When AgAu (P3m1) is calculated with GGA-PBE (remark: doubtful), the average v_F is 13.20 10⁵ m/s.

When RuCu2Al (P-3m1) is calculated with RPBE (remark: doubtful), the average v_F is 3.040 10⁵ m/s.